optB88-vdW gives MnP-type palladium monosilicide (remark: doubtful: it includes the strain energy of another functional's geometry) a formation energy from the elements of -0.5 eV atom⁻¹. When PdSi (Pnma) is measured, the formation enthalpy is -57.7 kJ/mol (298 K).
DFT (PBEsol) predicts that CaCdCl2H2O2 (P3m1, trigonal) (superlattice with a 1 + 1 repeat) (remark: doubtful) has a harmonic average of the effective mass of holes over crystal directions of 1.722 m0.
WC predicts that NiMn intermetallic (P-6m2, hexagonal) (remark: doubtful: it includes the strain energy of another functional's geometry) has a formation energy from the elements of 0.0 eV atom⁻¹.
DFT (PBEsol) predicts that Al2AsIn2P2Sb (Pmm2, orthorhombic) (superlattice with a 3 + 3 repeat) has a volume per atom of 25 Å³ per atom.
rev-vdW-DF2 gives a sheet of WSeTe (two layers, turned 180°, Te over Se) (remark: doubtful) an electron affinity of 4.7 eV.
DFT (PBEsol) predicts that Fe2MnNiB4 (iron manganese nickel boride) (Pm, monoclinic) (superlattice with a 1 + 1 repeat) has a mean Ni–neighbor distance (7 nearest neighbors) of 2.128 Å and a mean Mn–neighbor distance (7 nearest neighbors) of 2.140 Å.
rSCAN predicts that a free-standing 2D crystal of zirconium(IV) sulfide (ZrS2) (2L, θ = 180°, S atop S) has an ionisation energy of 6.8 eV.
DFT (PBE) predicts that FeCoPt3PdNi2 (Pmm2) (1 + 1 superlattice) has a mean density of states in a window of roughly ±0.4 eV centred on E_F of 1.156 states/eV per atom, a spin polarization near E_F of -52.44 % and a largest single-site spin moment (m_max) of 3.095 μ_B.